We ran r²SCAN on hexagonal WRe₃C₂ [P6̄m2, no. 187] and found that its formation energy is -0.09 eV per atom.

We ran r²SCAN on monoclinic Na₂RhSnO₆ [P2₁/c, no. 14] and found that its formation energy is -1.28 eV per atom.

We ran HSE on Ag4RuO5 [P-1] and found that its formation energy is -0.31 eV per atom.

When CsNiO2 [C2/m] is calculated with r²SCAN, the formation energy is -1.33 eV per atom.

When rhombohedral Sb₂TeS₂ [R3m, no. 160] is calculated with r²SCAN+rVV10, the formation energy is -0.21 eV per atom.

We ran r²SCAN+rVV10 on CuAsF5 [P21] and found that its formation energy is -2.08 eV per atom.

We ran r²SCAN on tetragonal LaThMnCuP₂O₂ [P4/nmm, no. 129] and found that its formation energy is -2.20 eV per atom.

We ran r²SCAN+rVV10 on monoclinic Sc₂InTe₅ [C2/m, no. 12] (non-spin-polarized) and found that its formation energy is -0.96 eV per atom.

We ran r²SCAN on tetragonal LaMn₂Ge₂ [I4/mmm, no. 139] and found that its formation energy is -0.65 eV per atom.

We ran r²SCAN on orthorhombic LaNbO₃ [Pma2, no. 28] and found that its formation energy is -3.23 eV per atom.

We ran HSE on rhombohedral LuBi₃O₆ [R3̄, no. 148] and found that its formation energy is -1.69 eV per atom.

We ran r²SCAN on tetragonal MnTlAs [P4/nmm, no. 129] and found that its formation energy is -0.31 eV per atom.

When tetragonal HfTiReAu [P4/nmm, no. 129] is calculated with r²SCAN, the formation energy is -0.37 eV per atom.

We ran r²SCAN on cubic LaMo₄Sb₁₂ [Im3̄, no. 204] and found that its formation energy is -0.03 eV per atom.

When layered perovskite Cs₃Sb₂Br₉ is calculated with r²SCANh, the formation energy is -1.36 eV per atom.

When cubic LiAuTe [F4̄3m, no. 216] is calculated with r²SCAN+rVV10, the formation energy is -0.58 eV per atom.

We ran r²SCAN on monoclinic PbHfO₄ [P2/c, no. 13] and found that its formation energy is -2.32 eV per atom.

We ran r²SCAN on hexagonal Nb₃Mn₃ZnSi₂ [P6̄2c, no. 190] and found that its formation energy is -0.41 eV per atom.

When trigonal NaRh₂NbO₆ [P3̄1m, no. 162] is calculated with r²SCAN, the formation energy is -1.64 eV per atom.

We ran r²SCAN on Ti5Si2O [C2/m] and found that its formation energy is -1.22 eV per atom.

When orthorhombic Ga₂RuO₆ [Pbcn, no. 60] is calculated with r²SCAN, the formation energy is -1.48 eV per atom.

When monoclinic Lu₂MoO₅ [C2/m, no. 12] is calculated with r²SCAN, the formation energy is -3.18 eV per atom.

When orthorhombic IrO(AsO₄) [Pnma, no. 62] is calculated with r²SCAN+rVV10, the formation energy is -0.97 eV per atom.

When monoclinic TaCN₃ [P2/m, no. 10] is calculated with r²SCAN+rVV10, the formation energy is -0.53 eV per atom.